First-principles data

Task: estimate the AM05 result for Ca2Pd3Al in R-3m (remark: doubtful: it includes the strain energy of another functional's geometry).
Answer: formation energy from the elements -0.76 eV per atom

Task: estimate the HSE result for TaFeNiAl in F-43m, #216 (on the lattice of TaFeIrAl).
Answer: theoretical band-gap energy 0.00 eV

Task: estimate the r²SCAN result for MnFe2Si3 in Cmmm, #65 (remark: without LO-TO splitting).
Answer: highest-frequency Γ mode without LO–TO splitting 449 1/cm

Task: estimate the PET-OMat-S (machine-learned potential) result for CaYNi2As2 in P-3m1, #164.
Answer: average volume per atom 19.0 Å³/atom